3C-silicon carbide, substitutional phosphorus impurity at the silicon site adjacent to a hydrogen interstitial (P_Si–H_i), most stable configuration of each charge state by DD-r2SCAN (remark: the pair may not be bound; not checked against measurements) => relaxation volume in charge state +2 with the Fermi level at the valence band maximum -0.1 Å³, relaxation volume of the defect with charge +2, electron chemical potential at the CBM -0.7 Å³, min. slope of formation energy vs. (001) biaxial tensile strain across orientational variants of the defect, q = +2, E_F = VBM -8 meV/%, maximum dE_f/dε over defect orientations for biaxial tensile strain in the (001) plane, q = +2, E_F at the VBM 24 meV/%, rate of change of the formation energy with uniaxial-stress tensile strain along [110], q = +2, Fermi energy at the valence band edge, lowest value over orientations -26 meV/%, strain coefficient of the formation energy (tension positive) for uniaxial loading along [110] with free lateral relaxation, most positive over orientations, charge +2, Fermi level at E_V 27 meV/%
HfN (hafnium nitride) in Fm-3m, random substitution of hafnium by aluminum, c = 2.9/100 per lattice site, or 6% relative to Hf sites only by DFT (PBEsol) => typical Al–Al NN distance 4.77 Å, typical d_NN(Al→Hf) 3.14 Å, typical d_NN(Al→N) 2.10 Å, typical Hf–Hf NN distance 3.15 Å, typical d_NN(Hf→N) 2.23 Å, typical N–N NN distance 3.15 Å
gas-phase reaction TiCl2(NH2)2 → TiCl(NH2)2 + Cl by a collision-limit estimate on ωB97M-V//PBE0-D3(BJ) (remark: not checked against measurements) => log10 k_∞ (s⁻¹), upper bound, 200 °C -26.7, log10 k_∞ (s⁻¹), upper bound, 300 °C -19.1, log10 k_∞ (s⁻¹), upper bound, 400 °C -13.8
amorphous indium gallium oxide with an atomic In:Ga ratio of 3:1, O atom (neighbours In at 2.11 Å (which has 5 O), In at 2.17 Å (5 O), In at 2.28 Å (5 O), In at 2.33 Å (5 O); 2.75 Å from the defect) at an O vacancy (charge +1; the missing O was bonded to 4 In; nearest metals In at 2.0 Å, In at 2.2 Å, In at 2.3 Å, In at 3.0 Å and Ga at 3.2 Å) by HSE06 on r2SCAN geometries (remark: not checked against measurements; a learned potential made the glass; it may ionize in a larger cell; this form is never the stable one in HSE06) => ¹⁷O isotropic hyperfine coupling constant -75.1 MHz, principal ¹⁷O hyperfine coupling constant of smallest magnitude -65.5 MHz, principal ¹⁷O hyperfine coupling constant of intermediate magnitude -65.7 MHz, principal ¹⁷O hyperfine coupling constant of largest magnitude -94.1 MHz
PtAl in P213, off-center O on the Pt site by DFT (PBEsol) (remark: not checked against measurements) => formation energy relative to the most stable O site in the extreme Pt-rich limit, where a native defect has zero formation energy 0.00 eV, formation energy relative to the most stable O site in the extreme Al-rich limit, where a native defect has zero formation energy 0.00 eV, E_f − E_f,min for O sites at mid-range chemical potentials 0.00 eV
amorphous indium zinc oxide with an atomic In:Zn ratio of 5:1, O atom (bonded to 3 In and 1 Zn; 3.17 Å from the defect) at an O vacancy holding one H (charge +1; as H on metal; the missing O was bonded to 3 In; nearest metals In at 2.1 Å, In at 2.3 Å, In at 2.5 Å, In at 3.1 Å and In at 3.2 Å) by LAK on r2SCAN geometries (remark: such values missed their lab check; a learned potential made the glass) => ¹⁷O quadrupole coupling C_Q (eQV_zz/h) 1.33 MHz
W (110), bare, reaction [C4H10O3P]H* + Ru(EtCp)2 → [C4H10O3P]Ru(EtCp)* + EtCpH (Ru(EtCp)2 = bis(ethylcyclopentadienyl)ruthenium) at a full inhibitor layer of butylphosphonic acid (bound by BuPO3H2 → PC4H10O3* + ½ H2; 5.4 per nm²), lateral cell area 1.48 nm², under 10 Pa of gas by transition-state theory on optB88-vdW//r2SCAN+rVV10 (remark: not checked against measurements; from a constrained structure, not a true saddle; the final products' energy is unknown; with estimated vibrations) => log10(net TOF / s⁻¹) at 150 °C, without competing reactions -75.1, log10(net TOF / s⁻¹) at 250 °C, without competing reactions -61.1, log10(net TOF / s⁻¹) at 350 °C, without competing reactions -51.6
Al interstitial in a-TaB2, relaxation started from the biggest holes in the network, averaged over sites by r2SCAN meta-GGA (remark: a learned potential made the glass) => Bader charge of Al at its equilibrium site 2.19 e, V_B(Al), relaxed site 4.5 Å³, magnetic moment of Al at rest (not at a saddle point) 0.0 Bohr magnetons, d_min(Al–X) at rest, X = any neighbouring atom 2.06 Å
the gas-phase reaction Al(CH3CH(CH3)O)(CH3)2 + SiH3OH → Al(CH3CH(CH3)O)(OSiH3)(CH3) + CH4, second reactant: a molecular model of a lone silanol, in its smallest model; surface modeled: silica by ωB97M-V//ωB97X-D3(BJ) (remark: not checked against measurements) => enthalpy barrier at 298 K with respect to the free reactants on the singlet potential energy surface -18.7 kJ/mol
amorphous SiO2 with 4.1 OH/nm², reaction O-H* + Ru(dmpd)2 → O-Ru(dmpd)* + Hdmpd (Ru(dmpd)2 = bis(2,4-dimethylpentadienyl)ruthenium) at a full inhibitor layer of acetic acid (bound by AcOH + OH* → C2H3O2* + H2O; 3.4 per nm²), less one molecule per cell,, lateral cell area 1.45 nm², under 10 Pa of gas by transition-state theory on r2SCAN+rVV10 (remark: not checked against measurements; a lower path may exist; a spectator ligand has slipped on or left its metal; an unconfirmed saddle; one patch of a glass that a learned potential made; the separated products may be too high; the slab has a lower form; with estimated vibrations) => log10(net TOF / s⁻¹) at 150 °C, without competing reactions -18.2, log10(net TOF / s⁻¹) at 250 °C, without competing reactions -15.0, log10(net TOF / s⁻¹) at 350 °C, without competing reactions -12.9
gaseous MoF4Cl⁻, anion of: chlorotetrafluoromolybdenum by ωB97M-V//ωB97X-D3(BJ) => 2S+1 (ground state) 3
ionizing electron–SbCl2(NCO) collision producing SbCl2 + NCO⁺ + 2e in the gas phase by B2GP-PLYP-D3(BJ)//ωB97X-D3(BJ) (remark: not checked against measurements) => thermochemical threshold at 0 K 15.18 eV
bare (0001)-oriented ruthenium surface, C atom (in C2H5; bonded to 2 H and C, and to 3 Ru of the surface; one of 2 alike) of the adsorbed product of the step ZnEt* → Zn* + Et* (earlier: ZnEt2 dissociates at its bond to Et), adsorbed at a surface density of 0.99 × 10¹⁴ per cm² by PBEsol ΔSCF on r2SCAN+rVV10 geometries (remark: not checked against measurements; the product may have lower forms) => ΔBE (C 1s, adsorbate-free surface WF added) vs. C bonded to 3 H and C in DEZn gas -0.66 eV
MoI2* → MoI* + I* on Mo(110) by RPBE//rev-vdW-DF2 (remark: this method puts whole depositions too far uphill; a bond is so stretched that an adsorbate may be little more than its pieces) => reaction energy with each species adsorbed separately -0.10 eV
Heusler Cu2ZrAl in Fm-3m by r2SCAN + Boltzmann transport (remark: this method missed its lab check) => phonon contribution to the electrical resistivity at 295 K 16.9 μΩ-cm, phonon contribution to the electrical resistivity at 373 K 21.6 μΩ-cm, phonon contribution to the electrical resistivity at 673 K 39.2 μΩ-cm
amorphous In-Ga-Zn-O (In:Ga:Zn = 1:3:6), Zn atom (bonded to 5 O; 3.73 Å from the defect) at an O vacancy holding two H (charge 0; as two H on metals; the missing O was bonded to 1 In, 1 Ga and 2 Zn; nearest metals Ga at 1.8 Å, Zn at 1.8 Å, Zn at 2.5 Å, In at 2.9 Å and Zn at 3.5 Å) by HSE06 on r2SCAN geometries (remark: such values missed their lab check; a learned potential made the glass; includes a lasting rearrangement of the glass) => electric quadrupole interaction constant C_Q(⁶⁷Zn) -11.5 MHz
the gas-phase ion-pair formation e⁻ + Mo(NtBu)H → MoH⁻ + NtBu⁺ (rearranged) + e⁻ by CCSD(T)//ωB97X-D3(BJ) (remark: not checked against measurements; some of this molecule's thresholds have a large triples correction; a ground state's spin is unsure; spin-contaminated) => thermochemical threshold at 0 K 9.91 eV
Cu (111), bare, reaction [CH3S]* + Ru(EtCp)2 → EtCp* + [CH3S]Ru(EtCp) (Ru(EtCp)2 = bis(ethylcyclopentadienyl)ruthenium) at a full inhibitor layer of methanethiol (bound by MeSH → CH3S* + ½ H2; 6.1 per nm²), less one molecule per cell,, lateral cell area 1.48 nm², under 10 Pa of gas by transition-state theory on rev-vdW-DF2//r2SCAN+rVV10 (remark: not checked against measurements; a lower path may exist; from a constrained structure, not a true saddle; the products lie above the transition state; with estimated vibrations) => log10(net TOF / s⁻¹) at 150 °C, without competing reactions -28.9, log10(net TOF / s⁻¹) at 250 °C, without competing reactions -22.8, log10(net TOF / s⁻¹) at 350 °C, without competing reactions -18.7
Ga2O3 in the amorphous phase, O atom (of a hydroxyl; neighbours Ga at 1.84 Å (which has 4 O), Ga at 1.94 Å (3 O); H at 1.044 Å; 1.04 Å from the defect) at interstitial H (charge -1; as a hydroxyl; nearest metals Ga at 2.5 Å, Ga at 2.6 Å, Ga at 2.6 Å, Ga at 2.7 Å and Ga at 3.0 Å) by LAK ΔSCF on r2SCAN geometries (remark: a learned potential made the glass; metals trap two of the electrons, and in HSE06 such forms are almost never as stable as charge +1; without the cell's charged background, about 0.2 eV higher per unit of positive charge) => XPS chemical shift ΔE_b of the O 1s level relative to its mean in the defect-free film 0.40 eV
Al-doped rutile TiO2 with 1 Al replacing Ti and 1 interstitial H per 8 formula units, most stable configuration found, (110)-oriented film coherently strained on SnO2, P1 symmetry, ideal rutile axes with a ≤ b by PBEsol on r2SCAN+rVV10 geometries (remark: not checked against measurements) => a-axis Born effective charge averaged over the Al atoms 3.63 e, ⟨Z*_bb⟩ of Al 3.64 e, Born effective charge along c averaged over all Al ions 4.04 e, a-axis Born effective charge averaged over the Ti atoms 5.51 e, ⟨Z*_bb⟩ of Ti 5.32 e, Born effective charge along c averaged over all Ti ions 5.61 e
wet-etch step in which aqueous H2PO4⁻ breaks the Ga-N bond of the GaN cluster model Ga(OH)2(H2O)-NHGa(OH)2(H2O), 1 M etchant, 3 more waters treated explicitly, bond from the metal to the incoming group forms first by r2SCAN-D4/SMD//B3LYP-D4 (remark: this method missed its lab check; the metal has fewer neighbors than in many solids, so may react far more easily than its film; the metal may hold too few waters; ωB97M-V's barriers on metals are below measured ones; forms with a further bridge, which can be much lower, were left out) => Gibbs free energy barrier at 25 °C (largest rise from the reactants or any preceding minimum) 54.8 kJ/mol, log10 k (Eyring, per bond, k in s⁻¹, 25 °C, 1 M etchant) 3.2
VCl4 (vanadium tetrachloride) in P21/c by optB88-vdW//rev-vdW-DF2 (remark: not checked against measurements; open d shells are described poorly without a U) => ΔE_f -1.38 eV/atom
the gas-phase protolysis MoO2I2 + HCl → MoO2ClI + HI by transition-state theory with Eckart tunneling on ωB97M-V//ωB97X-D3(BJ) (remark: this method missed its lab check on rates) => log10 of the bimolecular rate constant in cm³/(molecule·s) at 100 °C (high-pressure limit) -22.2, log10 of the bimolecular rate constant in cm³/(molecule·s) at 200 °C (high-pressure limit) -20.3, log10 of the bimolecular rate constant in cm³/(molecule·s) at 300 °C (high-pressure limit) -19.0, log10 of the bimolecular rate constant in cm³/(molecule·s) at 400 °C (high-pressure limit) -18.1
diamond (carbon), iron interstitial (Fe_i) by r2SCAN meta-GGA => net atomic charge of Fe from Bader analysis, defect charge state +2 0.87 e, net atomic charge of Fe from Bader analysis, defect charge state +1 0.85 e, net atomic charge of Fe from Bader analysis, defect charge state 0 0.83 e, net atomic charge of Fe from Bader analysis, defect charge state -1 0.74 e, net atomic charge of Fe from Bader analysis, defect charge state -2 0.67 e
amorphous In-Ga-Zn-O (In:Ga:Zn = 5:1:6), O atom (bonded to 2 In and 1 Ga; to 1 In, 1 Ga and 1 Zn without the defect; 3.82 Å from the defect) at an O vacancy holding two H (charge 0; as two H on metals; the missing O was bonded to 2 In and 1 Ga; nearest metals Ga at 1.8 Å, In at 2.1 Å, Zn at 3.0 Å, In at 3.2 Å and Zn at 3.4 Å) by LAK on r2SCAN geometries (remark: such values missed their lab check; a learned potential made the glass; includes a lasting rearrangement of the glass) => ¹⁷O quadrupole coupling C_Q (eQV_zz/h) 5.18 MHz
perovskite-phase LaScO3, (001) layer biaxially strained by -3%, P21/m space group, pseudocubic a axis no longer than b by DFT-LDA (remark: not checked against measurements) => a 3.873 Å, b-axis lattice constant 3.873 Å, unit cell parameter c 4.104 Å, volume per formula unit 61.56 Å³, average bond angle at the anions bridging octahedra 148.5 deg, largest deviation of α, β or γ from 90° 0.9 deg
gaseous HfBr⁺, singlet, cation of: hafnium monobromide by ωB97M-V//ωB97X-D3(BJ) (remark: spin-contaminated) => electronic energy difference (triplet minus singlet) 0.35 eV
w-Al0.75Sc0.25N:Gd with Gd at 12.5% of cation sites, fully relaxed Al30Sc12Gd6N48 supercell, one special quasi-random structure by HSE06 hybrid DFT => √(C_33^D/ρ) 7.79 km/s
polar orthorhombic (Pca21) ZrO2 with Sc on 12.5% of the cation sites and Nb on 12.5% of the cation sites, zero pressure, single Zr24Sc4Nb4O64 SQS realization, uniform (no nucleation or domain walls) switching through the tetragonal phase by r2SCAN+rVV10 => transition-state volume per cation 33.56 Å³, calculated band gap (at the transition state) 3.65 eV
surface reaction Sc(C2H5)Cl2_ads → Sc(C2H4)Cl2_ads + H_ads on Al3Sc(111), Al/Sc termination by harmonic transition-state theory on rev-vdW-DF2 (remark: this method missed its lab check on barriers; the barrier may be too low, as DFT didn't follow the whole path) => log10 of the rate constant of the forward reaction in s⁻¹ at 200 °C 6.1, log10 of the rate constant of the forward reaction in s⁻¹ at 300 °C 7.4, log10 of the rate constant of the forward reaction in s⁻¹ at 400 °C 8.3, 300 °C reverse rate constant per site at unit coverages, log10(k/s⁻¹) 8.5
Cu2O(100) with 5.6 bridging OH per nm² (a model of copper's native oxide), reaction O-[C4H12NSi]* + Ru(EtCp)2 → O-Ru(EtCp)* + [C4H12NSi]EtCp (Ru(EtCp)2 = bis(ethylcyclopentadienyl)ruthenium) at a full inhibitor layer of bis(dimethylamino)dimethylsilane (bound by SiMe2(NMe2)2 + H* → SiC4H12N* + C2H7N; 1.4 per nm²), less one molecule per cell,, 1.43 nm² cell, gas at 10 Pa by transition-state theory on HSE06-D3(BJ)//r2SCAN+rVV10 (remark: not checked against measurements; from a constrained structure, not a true saddle; the final products' energy is unknown; with estimated vibrations) => log10(net TOF / s⁻¹) at 150 °C, without competing reactions -47.3, log10(net TOF / s⁻¹) at 250 °C, without competing reactions -37.0, log10(net TOF / s⁻¹) at 350 °C, without competing reactions -31.2
amorphous Al2O3 with 7.2 OH/nm², reaction [C6H6N]* + MoOCl4 → Cl* + [C6H6N]MoOCl3 at a full inhibitor layer of aniline (bound by aniline + OH* → C6H6N* + H2O; 4.5 per nm²), lateral cell area 1.11 nm², under 10 Pa of gas by transition-state theory on rev-vdW-DF2//r2SCAN+rVV10 (remark: not checked against measurements; a higher saddle may lie on the way; from a constrained structure, not a true saddle; one patch of a glass that a learned potential made; the adsorbed precursor is ionized, so this holds only at about one per cell; the constraint may raise the top; the slab has a lower form; with estimated vibrations) => log10(k/s⁻¹) from the adsorbed state at 400 °C -15.3